Within PBEsol, a neutral Vac_Rh center in La₂Rh₃Au (space group No. 166) (24-atom cell, chemical potentials of the pure elements) is found to have a formation energy of 1.90 eV.
Within optPBE-vdW, Cu₈Zn₂GaGe (space group No. 2) (remark: doubtful: it includes the strain energy of another functional's geometry) is found to have an enthalpy of mixing ΔH_mix from the C2/m end members Cu₄ZnGa and Cu₄ZnGe of 1.151 meV/atom.
Within r2SCAN, the (1 1 0) TiSiC₂ surface (space group No. 26) (film 11.4 angstroms in thickness) is found to have a computed Eg of 0.99 eV.
Within r2SCAN+rVV10, a Sb_Te center (site 2 of 2) in SrAl₂Te₄ (space group No. 66) (1/24 substitution) is found to have a net spin magnetization integrated over the cell of 1 Bohr magnetons and a largest on-site spin moment of 0.314 Bohr magnetons.
Within HSE06, CuFe₂S₃ (space group No. 62) is found to have a density of states N(E) averaged over approximately EF ± 0.4 eV of 0.397 states/eV per atom.
Within LAK, the (0 1 0) Sn₆S₂SeTe₃ surface (space group No. 12) (film 19.3 angstroms in thickness) (remark: doubtful: it includes the strain energy of another functional's geometry) is found to have a surface formation energy of 0.04 J/m².
Within r2SCAN, a Sr_U center in UWB₄ (space group No. 65) (1/4 substitution) is found to have a density of states N(E) averaged over approximately EF ± 0.4 eV of 0.406 states/eV per atom, a spin polarization around the Fermi energy of 37.36 % and a largest on-site spin moment of 1.897 Bohr magnetons.
Within HSE06, a Rh_Pt center in Fr₂PtH₂ (space group No. 139) (1/5 substitution) is found to have a computed occupied-unoccupied gap of 1.250 eV, a net spin magnetization integrated over the cell of 1 Bohr magnetons and a largest on-site spin moment of 0.663 Bohr magnetons.
A neutral Vac_Ba center (11-fold site) in Ba₂YB₂O₆Cl (space group No. 11) (simulation box of 48 atoms) was studied in r2SCAN, where its average nearest-neighbor outward relaxation at the defect site equals 0.101 Å and its maximum displacement of a host atom from its unrelaxed position equals 0.323 Å.
Within SevenNet-0 (machine-learned potential), La₂Si₂O₇ (space group No. 96) is found to have a formation energy of -3.22 eV atom⁻¹.
HfS₂ (space group No. 227) was studied in MACE-MPA-0 (machine-learned potential), where its Voigt–Reuss–Hill shear modulus equals 29.35 GPa, its VRH Young's modulus equals 72.88 GPa, its elastic stiffness c11 equals 76.50 GPa, its elastic stiffness c12 equals 32.28 GPa, its elastic stiffness c44 equals 35.47 GPa and its Hill-averaged Poisson ratio equals 0.242.
A Co_Pt center (site 2 of 4) in TiPt₄Ni₃Si₈ (space group No. 6) (1/8 substitution) was studied in PBEsol, where its energy of substitution equals 0.42 eV.
Within HSE06, the (100) surface of Sr2Pt2In (space group C2/c) (9.9 Å film) is found to have a density of states N(E) averaged over approximately EF ± 0.2 eV of 0.431 states/eV per atom.
A Pb_Na center (site 1 of 2) in KNa₂LaCl₆ (space group No. 146) (1/6 substitution) was studied in HSE06 (remark: doubtful: it includes the strain energy of another functional's geometry), where its energy of substitution equals 3.52 eV.
Within vdW-DF-C09, Hf4GeSi (space group I422) is found to have a density of states N(E) averaged over approximately EF ± 0.4 eV of 0.457 states/eV per atom.
Within HSE06, TaAl₆ (space group No. 139) (remark: doubtful: it includes the strain energy of another functional's geometry) is found to have a formation energy of -0.08 eV atom⁻¹.
BiSb₂GaSe₆ (space group No. 8) was studied in r2SCAN+rVV10 (remark: doubtful: it includes the strain energy of another functional's geometry), where its formation energy equals -0.34 eV atom⁻¹.
Within r2SCAN+D3(BJ), As substituting for O (3-fold site) in HfNb3O6 (space group R-3) (1 in 24) is found to have an energy of substitution of 6.95 eV.
A neutral Ga_Sb center in Ga₃AlP₂Sb₂ (space group No. 5) (32-atom cell, chemical potentials of the pure elements) was studied in PBEsol (remark: doubtful), where its formation energy equals 1.52 eV.
Within r2SCAN, InGa₃P₂Sb₂ (space group No. 5) is found to have an aggregate shear-wave velocity VS of 2.776 km s⁻¹ and a Debye temperature from elastic constants of 311.6 K.
Within MS-PBEl, a Mg_Sr center (17-fold site) in monoclinic Sr₂SiO₄ (1/16 substitution) is found to have a computed widest gap in the density of states around EF of 5.022 eV and a computed occupied-unoccupied gap of 5.022 eV.
A neutral Ti_Au center in Ti₃AuH₃ (space group No. 223) (simulation box of 28 atoms) was studied in PBEsol+DMFT, where its largest long-lived d-shell local moment in the paramagnetic state equals 0.128 Bohr magnetons and its maximum instantaneous local moment of a d shell equals 1.654 Bohr magnetons.
Within MS1, a Cr_Zn center in 2H-ZnS (x_Cr = 5.56%) is found to have a computed widest gap in the density of states around EF of 1.189 eV and a computed occupied-unoccupied gap of 0.000 eV. In experiments on undoped ZnS (2H, P63mc), the band gap is 3.91 eV (2 K, gap at Gamma).
K₇NaO₄ (space group No. 44) was studied in MACE-MPA-0 (machine-learned potential), where its aggregate shear-wave velocity VS equals 2.197 km s⁻¹ and its Debye temperature from elastic constants equals 248.8 K.